Simulation summary

CaAu4Al8Si (I4/mmm) by DFT (r2SCAN) -> DOS at EF 0.22 per eV per atom
Pd8Al (I4/mmm) by DFT (r2SCAN) -> DOS at EF 1.16 per eV per atom
Ba2ZnSn (Fm-3m) by DFT (r2SCAN) -> DOS at EF 0.030 per eV per atom
U4PuO10 (R-3m) by r²SCAN+U -> DOS at EF 0.18 per eV per atom
BaCaSi (P-62m) by DFT (r2SCAN) -> DOS at EF 0.014 per eV per atom
Ti3TaC2 (R-3m) by DFT (r2SCAN) -> DOS at EF 0.73 per eV per atom
Ce6PaS12 (R-3) by r²SCAN+rVV10 -> DOS at EF 1.06 per eV per atom
TaRe3Be8 (P3m1) by DFT (r2SCAN) -> DOS at EF 0.22 per eV per atom
RuPt7 (Fm-3m) by DFT (r2SCAN) -> DOS at EF 1.49 per eV per atom
Hf4Fe3Cu (P4/mmm) by DFT (r2SCAN) -> DOS at EF 0.55 per eV per atom
La8CuAl2 (C2/m) by DFT (r2SCAN) -> DOS at EF 0.83 per eV per atom
CaTaNb2O8 (Cmmm) by DFT (r2SCAN) -> DOS at EF 0.030 per eV per atom
Ca2Pd2Sn (C2/c) by DFT (r2SCAN) -> DOS at EF 0.63 per eV per atom
YZnSi (P-6m2) by DFT (r2SCAN) -> DOS at EF 0.39 per eV per atom
ZrPd7As2 (I4/mmm) by DFT (r2SCAN) -> DOS at EF 0.45 per eV per atom
Ca2CoSi (R3m) by r²SCAN+rVV10 -> DOS at EF 0.80 per eV per atom